{"compound": "trigonal InBNP", "space_group": "P3m1", "method": "PBEsol", "formation energy [eV per atom]": -0.2}